Relaxed structures from a DFT study of Hf(N(CH3)2)3(NH2)Cp adsorbed on Hf/N-terminated HfN(100)

They can include metastable forms and reference structures, such as a clean host or a free molecule. Learned potentials proposed many of the starting structures, and made any amorphous part.

A slab (C11H25Hf61N64), relaxed in rev-vdW-DF2 with the first 60 atoms held:
161
Lattice="13.205 0 0 -6.2141 11.6514 0 0 0 27.5" pbc="T T F"
N 0.01 0 6
Hf 8.166 0.388 6
N 3.117 0.777 6
Hf 11.273 1.165 6
N 6.224 1.554 6
Hf 1.175 1.942 6
N 9.331 2.33 6
Hf 4.282 2.719 6
N -0.767 3.107 6
Hf 7.389 3.495 6
N 2.34 3.884 6
Hf 10.496 4.272 6
N 5.447 4.661 6
Hf 0.398 5.049 6
N 8.554 5.437 6
Hf 3.505 5.826 6
N -1.544 6.214 6
Hf 6.613 6.603 6
N 1.563 6.991 6
Hf -3.485 7.379 6
N 4.671 7.768 6
Hf -0.378 8.156 6
N 7.778 8.544 6
Hf 2.729 8.933 6
N -2.32 9.321 6
Hf 5.836 9.71 6
N 0.787 10.098 6
Hf -4.262 10.486 6
N 3.894 10.875 6
Hf -1.155 11.263 6
Hf 0.01 0 8.265
N 8.166 0.388 8.265
Hf 3.117 0.777 8.265
N 11.273 1.165 8.265
Hf 6.224 1.554 8.265
N 1.175 1.942 8.265
Hf 9.331 2.33 8.265
N 4.282 2.719 8.265
Hf -0.767 3.107 8.265
N 7.389 3.495 8.265
Hf 2.34 3.884 8.265
N 10.496 4.272 8.265
Hf 5.447 4.661 8.265
N 0.398 5.049 8.265
Hf 8.554 5.437 8.265
N 3.505 5.826 8.265
Hf -1.544 6.214 8.265
N 6.613 6.603 8.265
Hf 1.563 6.991 8.265
N -3.485 7.379 8.265
Hf 4.671 7.768 8.265
N -0.378 8.156 8.265
Hf 7.778 8.544 8.265
N 2.729 8.933 8.265
Hf -2.32 9.321 8.265
N 5.836 9.71 8.265
Hf 0.787 10.098 8.265
N -4.262 10.486 8.265
Hf 3.894 10.875 8.265
N -1.155 11.263 8.265
Hf 8.162 0.391 10.527
Hf 11.29 1.155 10.531
Hf 1.182 1.905 10.53
Hf 4.268 2.698 10.528
Hf 7.391 3.495 10.523
Hf 10.492 4.273 10.525
Hf 0.402 5.046 10.528
Hf 3.507 5.826 10.526
Hf 6.626 6.625 10.527
Hf -3.494 7.416 10.543
Hf -0.395 8.165 10.514
Hf 2.732 8.932 10.529
Hf 5.874 9.721 10.53
Hf -1.192 11.254 10.535
N 0.01 0.001 10.565
N 3.114 0.773 10.573
N 6.213 1.546 10.563
N 9.338 2.326 10.565
N -0.76 3.1 10.565
N 2.338 3.872 10.556
N 5.449 4.661 10.572
N 8.557 5.449 10.565
N -1.548 6.22 10.563
N 1.557 6.994 10.561
N 4.681 7.776 10.553
N 7.78 8.549 10.578
N -2.317 9.32 10.585
N 0.777 10.099 10.554
N 3.904 10.872 10.564
Hf -4.26 10.485 10.652
Hf 6.239 1.56 12.703
Hf 9.327 2.332 12.716
Hf -0.778 3.12 12.702
Hf 2.337 3.898 12.703
Hf 5.444 4.663 12.706
Hf 8.559 5.422 12.706
Hf -1.535 6.197 12.707
Hf 1.574 6.984 12.702
Hf 4.655 7.767 12.703
Hf 0.804 10.097 12.701
Hf 3.875 10.878 12.7
N 11.264 1.171 12.834
N 1.163 1.959 12.787
N 4.284 2.731 12.814
N 6.604 6.593 12.806
N -3.476 7.348 12.836
N -0.352 8.137 12.76
N 5.814 9.715 12.778
N -1.135 11.278 12.804
Hf 13.198 0.009 12.865
N 8.164 0.392 12.862
Hf 3.119 0.788 12.872
N 7.386 3.499 12.855
N 10.495 4.27 12.858
N 0.4 5.048 12.864
N 3.511 5.822 12.86
Hf 7.771 8.536 12.884
N 2.728 8.932 12.867
Hf -2.29 9.3 12.888
N -4.236 10.474 13.136
H -0.326 10.687 14.973
H 1.237 2.258 15.144
H 5.416 7.827 15.116
H 0.256 8.994 15.144
N -1.861 9.202 15.1
H 5.554 9.603 15.148
N -6.077 11.602 15.128
N 2.966 0.995 15.176
H 2.792 3.117 15.234
H -1.022 7.242 15.154
N 7.423 8.554 15.152
H 4.812 2.061 15.268
H 7.097 6.466 15.39
H 8.806 6.941 15.357
H 0.154 0.887 15.542
H -2.787 7.319 15.454
C 6.015 8.687 15.528
C -0.536 9.72 15.454
Hf -4.201 10.457 15.483
H 4.937 0.3 15.56
C 2.24 2.204 15.578
C -1.845 7.839 15.631
H 6.323 11.153 15.574
C 4.319 1.178 15.733
C 7.816 7.247 15.712
H -0.39 9.854 16.546
H 5.849 8.621 16.622
H 2.167 2.311 16.679
H -1.625 7.808 16.718
H 4.307 1.373 16.823
H 7.826 7.236 16.819
H -3.462 8.198 17.664
C -3.787 9.231 17.696
C -2.95 10.379 17.727
H -1.865 10.388 17.712
C -5.127 9.673 17.807
H 2.764 0.89 17.947
H 7.202 9.037 17.856
C -5.127 11.081 17.891
C -3.782 11.514 17.854
H 0.212 0.068 17.977

A slab (C11H25Hf61N64), relaxed in rev-vdW-DF2 with the first 60 atoms held:
161
Lattice="13.205 0 0 -6.2141 11.6514 0 0 0 27.5" pbc="T T F"
N 0.01 0 6
Hf 8.166 0.388 6
N 3.117 0.777 6
Hf 11.273 1.165 6
N 6.224 1.554 6
Hf 1.175 1.942 6
N 9.331 2.33 6
Hf 4.282 2.719 6
N -0.767 3.107 6
Hf 7.389 3.495 6
N 2.34 3.884 6
Hf 10.496 4.272 6
N 5.447 4.661 6
Hf 0.398 5.049 6
N 8.554 5.437 6
Hf 3.505 5.826 6
N -1.544 6.214 6
Hf 6.613 6.603 6
N 1.563 6.991 6
Hf -3.485 7.379 6
N 4.671 7.768 6
Hf -0.378 8.156 6
N 7.778 8.544 6
Hf 2.729 8.933 6
N -2.32 9.321 6
Hf 5.836 9.71 6
N 0.787 10.098 6
Hf -4.262 10.486 6
N 3.894 10.875 6
Hf -1.155 11.263 6
Hf 0.01 0 8.265
N 8.166 0.388 8.265
Hf 3.117 0.777 8.265
N 11.273 1.165 8.265
Hf 6.224 1.554 8.265
N 1.175 1.942 8.265
Hf 9.331 2.33 8.265
N 4.282 2.719 8.265
Hf -0.767 3.107 8.265
N 7.389 3.495 8.265
Hf 2.34 3.884 8.265
N 10.496 4.272 8.265
Hf 5.447 4.661 8.265
N 0.398 5.049 8.265
Hf 8.554 5.437 8.265
N 3.505 5.826 8.265
Hf -1.544 6.214 8.265
N 6.613 6.603 8.265
Hf 1.563 6.991 8.265
N -3.485 7.379 8.265
Hf 4.671 7.768 8.265
N -0.378 8.156 8.265
Hf 7.778 8.544 8.265
N 2.729 8.933 8.265
Hf -2.32 9.321 8.265
N 5.836 9.71 8.265
Hf 0.787 10.098 8.265
N -4.262 10.486 8.265
Hf 3.894 10.875 8.265
N -1.155 11.263 8.265
Hf 8.175 0.404 10.541
Hf 11.26 1.183 10.539
Hf 1.171 1.945 10.526
Hf 4.287 2.716 10.527
N -0.772 3.111 10.534
Hf 7.416 3.502 10.532
Hf 0.377 5.052 10.54
Hf 3.501 5.829 10.526
Hf 6.623 6.596 10.524
Hf -3.478 7.353 10.533
Hf -0.389 8.14 10.539
Hf 2.725 8.934 10.53
Hf 5.83 9.71 10.526
Hf -4.258 10.483 10.527
Hf -1.151 11.261 10.533
N 0.006 0.001 10.562
N 3.117 0.777 10.569
N 6.232 1.559 10.563
N 9.334 2.337 10.597
N 2.337 3.885 10.563
Hf 10.493 4.275 10.561
N 5.454 4.659 10.566
N 8.556 5.437 10.551
N -1.548 6.208 10.596
N 1.557 6.99 10.568
N 4.673 7.765 10.573
N 7.783 8.539 10.567
N -2.322 9.311 10.565
N 0.787 10.097 10.576
N 3.892 10.882 10.572
Hf 3.119 0.776 12.721
Hf 6.22 1.552 12.714
Hf -0.738 3.097 12.706
Hf 2.354 3.884 12.711
Hf 5.431 4.665 12.709
Hf 1.567 6.987 12.72
Hf 4.667 7.768 12.725
Hf 7.766 8.555 12.709
Hf -2.321 9.328 12.714
Hf 0.787 10.099 12.721
Hf 3.896 10.866 12.72
Hf -6.197 11.64 12.707
N 11.274 1.151 12.831
N 1.189 1.929 12.825
N 7.379 3.497 12.805
N 0.407 5.049 12.843
Hf 8.544 5.441 12.817
N 6.601 6.609 12.827
N -3.491 7.392 12.811
N -0.38 8.154 12.843
N 8.168 0.39 12.854
Hf 9.338 2.346 12.87
N 4.286 2.72 12.855
N 10.506 4.264 12.875
N 3.504 5.825 12.855
Hf -1.56 6.199 12.879
N 2.726 8.932 12.858
N 5.834 9.709 12.853
N -4.262 10.484 12.855
N -1.153 11.261 12.861
H 11.837 2.357 14.706
H 0.301 3.15 14.912
N 8.604 5.457 15.063
H 7.314 1.545 15.188
H -1.635 8.405 15.197
H 7.211 3.319 15.278
N -1.731 6.272 15.337
H 8.594 6.452 15.32
N 9.204 2.523 15.397
C -0.568 2.654 15.417
H 7.682 5.132 15.377
H 0.219 7.144 15.383
H -3.283 7.759 15.412
H 9.204 0.391 15.534
H 0.195 5.359 15.483
C 7.753 2.453 15.669
C -2.234 7.61 15.701
H 10.803 1.131 15.78
H -0.155 1.685 15.779
C -0.325 6.268 15.801
C 9.735 1.262 15.972
Hf 10.24 4.458 16.237
N -1.118 3.46 16.47
H 7.527 2.342 16.747
H -2.13 7.812 16.786
H -0.245 6.356 16.904
H 9.579 1.209 17.069
H 0.884 3.821 17.071
C -0.095 3.532 17.506
H 7.388 5.059 17.636
H 9.197 7.044 17.776
H 0.056 2.543 17.988
C 8.418 4.962 17.972
C 9.372 6.004 18.036
H -0.326 4.265 18.285
C 9.046 3.765 18.391
H 8.585 2.784 18.458
C -2.61 5.452 18.507
C 10.384 4.068 18.736
H -1.688 6.003 18.673
H 11.109 3.349 19.1
